{"formula": "Cr2In4Se7S", "sg": "Cm", "xc": "DFT-PBEsol", "magnetic moment per atom [Bohr magnetons per atom]": 0.5}